DFT results

## (001) LiSr10Au3O15 surface (space group Cm, #8)
r2SCAN+rVV10 results
remark: may be polar
specific surface energy: 0.8 J/m2

## (120) ZnBe3Se4 surface (space group Pmn21, #31)
r2SCAN+rVV10 results
specific surface energy: 0.6 J/m2

## (111) ferroelectric orthorhombic HfO2 surface, a different cut
r²SCAN results
remark: may be polar
specific surface energy: 1.6 J/m2

## (211) Sr2ZrGeO6 surface (space group I4/m, #87)
r²SCAN results
specific surface energy: 1.3 J/m2

## (107) Ge2Si surface (space group Imma, #74)
r²SCAN results
specific surface energy: 1.2 J/m2

## (201) Pt3Ga2Si4 surface (space group C2/m, #12)
r²SCAN results
specific surface energy: 1.0 J/m2

## (311) MgIr2Al surface (space group Fm-3m, #225)
r²SCAN results
specific surface energy: 2.6 J/m2

## Rb31BaLaTi7O32 (space group P1), (110) surface
r²SCAN results
specific surface energy: 0.3 J/m2

## Ti3Cr2Tc2 (space group R-3m), (01-12) surface
r²SCAN results
specific surface energy: 2.5 J/m2

## (110) BeCoAlO4 surface (space group P4122, #91), spin-restricted
r²SCAN results
specific surface energy: 1.9 J/m2

## CsCu7 (space group C2/m), (001) surface
r2SCAN+rVV10 results
specific surface energy: 0.1 J/m2

## Mg3In4 (space group I4/mmm), (110) surface
r2SCAN+rVV10 results
specific surface energy: 0.7 J/m2

## FeAl (space group P21/m), (210) surface
r²SCAN results
specific surface energy: 1.8 J/m2

## (103) CuAl3PN5 surface (space group P-421m, #113)
r²SCAN results
specific surface energy: 2.4 J/m2

## (100) AgAu2TaTe4 surface (space group P-42c, #112)
r2SCAN+rVV10 results
specific surface energy: 0.4 J/m2

## Sr5Ge2 (space group C2/c), (111) surface
r²SCAN results
specific surface energy: 0.5 J/m2

## (110) Li2LaAlTe4 surface (space group I-42m, #121)
r2SCAN+rVV10 results
specific surface energy: 0.4 J/m2

## (131) YSi3 surface (space group Cmcm, #63)
r2SCAN+rVV10 results
specific surface energy: 1.1 J/m2

## (310) Na2BaGeTe4 surface (space group I-42m, #121)
r2SCAN+rVV10 results
specific surface energy: 0.4 J/m2

## (001) YbSbSe3 surface (space group P21/c, #14)
r2SCAN+D4 results
remark: perhaps lowered by a distortion
specific surface energy: 0.5 J/m2

## Ag2Co2Te5Se (space group Pmmn), (101) surface
r²SCAN results
specific surface energy: 0.3 J/m2

## (10-17) MnAlI3 surface (space group R-3, #148)
r2SCAN+U+rVV10 results
specific surface energy: 0.1 J/m2

## (100) Mg2PtGa surface (space group F-43m, #216)
r²SCAN results
specific surface energy: 0.7 J/m2

## Cs4AsCl3 (space group P21), (001) surface
r2SCAN+rVV10 results
specific surface energy: 0.1 J/m2